Task: estimate the BEEF-vdW result for a neutral Al-on-Cu antisite in Sr2Cu3Al6 in P31m (33-atom cell).
Answer: density of states within about 0.4 eV of the Fermi energy 0.436 states/eV per atom

Q: What does DFT (r2SCAN) give for a neutral Zn-site vacancy (next to 10 Pt and 2 Zn) in orthorhombic Pt-Zn compound Pt₅Zn₃ in Cmmm, no. 65 (32-atom cell)?
A: The density of states within about 0.4 eV of the Fermi energy is 0.521 states/eV per atom.

Task: estimate the DFT (r2SCAN) result for triclinic Ca-Rh-Zn compound Ca₃RhZn₃ in P1̄, no. 2.
Answer: density of states within about 0.4 eV of the Fermi energy 0.564 states/eV per atom

Task: estimate the DFT-PBEsol result for a neutral Ti vacancy in Ti2PdSi2 in P4/mbm (30-atom cell).
Answer: density of states within about 0.4 eV of the Fermi energy 0.612 states/eV per atom

Task: estimate the DFT (r2SCAN) result for a neutral Ni vacancy in Ni3Al in P63/mmc (24-atom cell).
Answer: density of states within about 0.4 eV of the Fermi energy 0.755 states/eV per atom, spin polarisation of the electronic states near the Fermi level -39.07 % and largest local spin magnetic moment μ_spin 0.331 μB

Q: What does DFT-PBEsol give for a neutral La antisite on the Ca site in tetragonal CaLa₂SbN in P4/mmm, no. 123 (40-atom cell)?
A: The density of states within about 0.4 eV of the Fermi energy is 0.641 states/eV per atom.

Q: What does optB88-vdW give for a neutral Ru-site vacancy in ThCr2Si2-type BaRu₂As₂ (25-atom cell)?
A: The density of states within about 0.4 eV of the Fermi energy is 0.485 states/eV per atom.

Q: What does DFT (r2SCAN) give for a neutral Ir-site vacancy in cubic strontium iridium oxide Sr₂Ir₂O₇ in Fd3̄m, no. 227 (44-atom cell) (remark: doubtful: the cells may be in different spin or electronic states, so their differences needn't come from the stated change)?
A: The density of states within about 0.4 eV of the Fermi energy is 0.453 states/eV per atom, the spin polarisation of the electronic states near the Fermi level is 35.57 %, the total spin magnetic moment of the cell is 5.085 μB and the largest local spin magnetic moment μ_spin is 0.848 μB.